First-principles data

With HISS, we obtain for an O vacancy near the interface of an amorphous Al2O3 layer on a MoS2 monolayer (5.3 Å into the amorphous Al2O3 from interface 2, at a site bonded to 3 Al) (remark: one site in one model; one charge is only metastable; a nearby site is lower; a lower state of another sort isn't counted; not converged with the cell's size; a lower structure may be missing; the same calculation in HSE06 missed its lab check) a Fermi level at the +2/+1 charge-state crossover, relative to the monolayer MoS2 VBM of 3.72 eV and a Fermi level at the +2/0 charge-state crossover, relative to the monolayer MoS2 VBM of 3.06 eV.

Calculations on an extra hydrogen atom in an interstitial position near the boundary between HfO2 (amorphous) and MoS2 (monolayer) (0.4 Å into the monolayer MoS2 from interface 2, bonded to 1 O at charge +1, bonded to 1 S at charge -1) with HSE06+D3(BJ) (remark: one site in one model; one charge is only metastable; this method missed its lab check) yield a Fermi level at the +1/0 charge-state crossover, relative to the monolayer MoS2 VBM of 4.30 eV, a (+1/0) thermodynamic charge transition level referenced to the conduction-band minimum of monolayer MoS2, positive downward of -2.18 eV, an E_t − E_v (+1/0), a-HfO2 of 5.21 eV, a trap depth below the conduction band of amorphous HfO2, +1/0 transition of 0.34 eV, a Fermi level at the +1/-1 charge-state crossover, relative to the monolayer MoS2 VBM of 3.01 eV and a (+1/-1) thermodynamic charge transition level referenced to the conduction-band minimum of monolayer MoS2, positive downward of -0.89 eV.

With r²SCAN+rVV10, we obtain for the Mo_Si defect near the amorphous SiO2/1L MoS2 interface (6.9 Å into the amorphous SiO2 from interface 2, at a site bonded to 4 O) (remark: one site in one model; one charge is only metastable; includes a wider rearrangement of the stack; the same calculation in HSE06 missed its lab check) a Fermi level at the 0/-1 charge-state crossover, relative to the monolayer MoS2 VBM of 3.06 eV.